Computed values

crystal & space group & functional & result \\
\hline
CmVO3 & Pnma & r2SCAN+U shifted to the HSE06 gap & static index of refraction (electronic only) 2.30; ion-clamped dielectric constant 5.30; index of refraction at 589 nm 2.46; birefringence Δn at long wavelengths 0.059; birefringence (λ = 589 nm) 0.145; direct-transition absorption onset at α = 1 × 10⁴ cm⁻¹ 2.22 eV \\
KNaB$_{2}$Cl$_{8}$ & R-3, No. 148 & r2SCAN+rVV10 shifted to the HSE06 gap & static index of refraction (electronic only) 1.69; ion-clamped dielectric constant 2.84; index of refraction at 589 nm 1.70; birefringence Δn at long wavelengths 0.006; birefringence (λ = 589 nm) 0.006; Abbe coefficient 53 \\
Na$_{2}$FeTcF$_{8}$ & Cmmm, No. 65 & r2SCAN+U shifted to the HSE06 gap & static index of refraction (electronic only) 1.53; ion-clamped dielectric constant 2.34; index of refraction at 589 nm 1.55; birefringence Δn at long wavelengths 0.081; birefringence (λ = 589 nm) 0.104; direct-transition absorption onset at α = 1 × 10⁴ cm⁻¹ 3.58 eV \\
BiAlTeO6 & P-31c & r2SCAN shifted to the HSE06 gap & static index of refraction (electronic only) 2.05; ion-clamped dielectric constant 4.21; index of refraction at 589 nm 2.11; birefringence Δn at long wavelengths 0.010; birefringence (λ = 589 nm) 0.014; Abbe coefficient 26 \\
CuNi$_{2}$(SeO$_{3}$)$_{2}$Cl$_{2}$ & C2/m, No. 12 & r2SCAN+U+rVV10 shifted to the HSE06 gap & static index of refraction (electronic only) 1.96; ion-clamped dielectric constant 3.85; index of refraction at 589 nm 2.01; birefringence Δn at long wavelengths 0.132; birefringence (λ = 589 nm) 0.151; Abbe coefficient 28 \\
Rb$_{3}$Tl$_{3}$MnCl$_{8}$ & R-3m, No. 166 & r2SCAN+U+rVV10 shifted to the HSE06 gap & static index of refraction (electronic only) 1.74; ion-clamped dielectric constant 3.02; index of refraction at 589 nm 1.78; birefringence Δn at long wavelengths 0.027; birefringence (λ = 589 nm) 0.031; Abbe coefficient 28 \\
LiMgVF$_{6}$ & P4$_{2}$nm, No. 102 & r2SCAN+U shifted to the HSE06 gap & static index of refraction (electronic only) 1.47; ion-clamped dielectric constant 2.16; index of refraction at 589 nm 1.48; birefringence Δn at long wavelengths 0.023; birefringence (λ = 589 nm) 0.024; Abbe coefficient 77 \\
Rb$_{3}$La$_{2}$PuS$_{6}$ & C2/m, No. 12 & r2SCAN+rVV10 shifted to the HSE06 gap & static index of refraction (electronic only) 2.04; ion-clamped dielectric constant 4.17; index of refraction at 589 nm 2.11; birefringence Δn at long wavelengths 0.121; birefringence (λ = 589 nm) 0.147; Abbe coefficient 20 \\
Tl$_{2}$Sr$_{3}$Cl$_{8}$ & C2/m, No. 12 & r2SCAN+rVV10 shifted to the HSE06 gap & static index of refraction (electronic only) 1.69; ion-clamped dielectric constant 2.87; index of refraction at 589 nm 1.73; birefringence Δn at long wavelengths 0.008; birefringence (λ = 589 nm) 0.009; Abbe coefficient 32 \\
dolomite-type SrMg(CO$_{3}$)$_{2}$ & - & r2SCAN shifted to the HSE06 gap & static index of refraction (electronic only) 1.62; ion-clamped dielectric constant 2.62; index of refraction at 589 nm 1.63; birefringence Δn at long wavelengths 0.162; birefringence (λ = 589 nm) 0.170; Abbe coefficient 71 \\
magnesium manganese tungsten oxide (Mg₂MnWO₆) & P2₁/c & r2SCAN+U shifted to the HSE06 gap & static index of refraction (electronic only) 2.17; ion-clamped dielectric constant 4.71; index of refraction at 589 nm 2.29; birefringence Δn at long wavelengths 0.076; birefringence (λ = 589 nm) 0.124; Abbe coefficient 9.6 \\
Lu$_{2}$ZnO$_{4}$ & Fd-3m, No. 227 & r2SCAN shifted to the HSE06 gap & static index of refraction (electronic only) 1.93; ion-clamped dielectric constant 3.74; index of refraction at 589 nm 1.97; Abbe coefficient 39; direct-transition absorption onset at α = 1 × 10⁴ cm⁻¹ 4.21 eV; calculated absorption onset relative to the band gap 0.02 eV \\